Co$_4$IrAl$_5$ in P4/mmm by r2SCAN -> absolute value of the spin moment μ$_S$ at the Co site (SOC included) 0.57 Bohr magnetons